Calculated properties

* KYHfTiO₆ (F4̄3m, #216): TASK (remark: doubtful) hole mass (harmonic mean over directions) 1.255 m_e